{"compound": "AlGeSbO6", "space_group": "P42nm", "method": "HSE06", "calculated minimum direct band gap [eV]": 3.92}
{"compound": "CsAsSO6", "space_group": "Cmcm", "method": "r²SCAN+rVV10", "net magnetization [μ_B/atom]": 0.00}
{"compound": "LaYCo4", "space_group": "R3m", "method": "r²SCAN", "mean atomic volume [Å3/atom]": 16.2}
{"compound": "BiMnO(AsO4)", "space_group": "C2/c", "method": "r²SCAN+U", "mean atomic volume [Å3/atom]": 13.6}